DFT results

| Formula | Space group | Case | Functional | Remark | Formation energy [eV] |
|---|---|---|---|---|---|
| Ni4CoFeS8 | I-4m2 | neutral cobalt-on-nickel antisite, 28 atoms per supercell, pure elements as reference | HSE | doubtful: it includes the strain energy of another functional's geometry | -0.28 |
| Y2LaMg9 | C2/m | neutral magnesium-on-yttrium antisite, 36 atoms per supercell, pure elements as reference | HSE | doubtful: it includes the strain energy of another functional's geometry | 0.40 |
| Nb7SrO9 | P4/mmm | neutral oxygen vacancy (site 2 of 4), 34 atoms per supercell, pure elements as reference | GGA-PBEsol | - | 6.18 |
| Bi6AuPt | C2/m | neutral platinum vacancy, 32 atoms per supercell, pure elements as reference | GGA-PBEsol | doubtful | 0.88 |
| Fe2HfSr3O9 | P-3m1 | neutral iron vacancy, 45 atoms per supercell, pure elements as reference | HSE | doubtful: it includes the strain energy of another functional's geometry | 9.35 |
| NbTaV2O8 | Immm | neutral tantalum-on-vanadium antisite, 36 atoms per supercell, pure elements as reference | HSE | doubtful: it includes the strain energy of another functional's geometry | -0.22 |
| CaP2N4 | Cc | neutral Ca vacancy, 28-atom cell, from the pure elements | BEEF-vdW | doubtful: it includes the strain energy of another functional's geometry | 7.13 |
| Zn5PtY2 | P2_1/m | neutral zinc vacancy (7-fold site), 32 atoms per supercell, pure elements as reference | r²SCAN | - | 1.56 |
| Ti3TaPt2Al6 | Imm2 | neutral Ti-on-Al antisite (site 4 of 6), 24-atom cell, from the pure elements | MACE-MPA-0 (machine-learned potential) | - | 0.79 |
| Mo2NaK3O8 | P-3m1 | neutral fluorine interstitial, 42 atoms per supercell, pure elements as reference | GGA-PBEsol | - | -1.04 |
| GaNi14V | P4/mmm | neutral hydrogen interstitial, 32 atoms per supercell, pure elements as reference | GGA-PBEsol | - | -0.25 |
| BaPdGa6 | P4/mmm | neutral Ga-on-Pd antisite, 32-atom cell, from the pure elements | SOGGA11 | doubtful: it includes the strain energy of another functional's geometry | 1.34 |
| InGa4AlSb6 | Cm | neutral Ga vacancy (site 2 of 2), 36-atom cell, from the pure elements | optB88-vdW | doubtful: it includes the strain energy of another functional's geometry | 1.24 |
| Mg3YPd4 | P4/mmm | neutral Y vacancy, 32-atom cell, from the pure elements | r²SCAN | - | 3.02 |
| Al8AgNi6Pt | Cmmm | neutral nickel vacancy (site 3 of 3), 32 atoms per supercell, pure elements as reference | HSE | doubtful: it includes the strain energy of another functional's geometry | 1.29 |
| Sc2SeS | R3m | neutral scandium vacancy (site 2 of 2), 52 atoms per supercell, pure elements as reference | r²SCAN | - | 1.85 |
| Ni12PtFe2Mn | I4/mmm | neutral nitrogen interstitial, 32 atoms per supercell, pure elements as reference | GGA-PBEsol | - | 0.20 |
| Sn3Ge8C3 | Cm | neutral Ge interstitial, 42-atom cell, from the pure elements | PET-OMat-S (machine-learned potential) | - | 1.25 |
| Al6Cu3Ru | P3m1 | neutral copper interstitial, 40 atoms per supercell, pure elements as reference | HSE | doubtful: it includes the strain energy of another functional's geometry | -0.40 |
| Ga2Pd3Mn | P4/mmm | neutral gallium-on-manganese antisite, 24 atoms per supercell, pure elements as reference | r²SCAN | - | -0.17 |
| Zn5YMg7 | Cm | neutral magnesium vacancy (next to 6 Mg, 2 Y and 4 Zn), 26 atoms per supercell, pure elements as reference | rev-vdW-DF2 | doubtful: it includes the strain energy of another functional's geometry | 0.59 |
| Ta2Ba3LiO9 | P-3m1 | neutral barium vacancy (site 1 of 2), 30 atoms per supercell, pure elements as reference | r²SCAN | - | 10.49 |
| In4ZnCdO8 | R3m | neutral cadmium-on-zinc antisite, 56 atoms per supercell, pure elements as reference | GGA-PBEsol | - | 0.70 |
| Cd5B3O9Cl | Cm | neutral cadmium vacancy (next to 2 Cl and 4 O), 36 atoms per supercell, pure elements as reference | r²SCAN | - | 5.09 |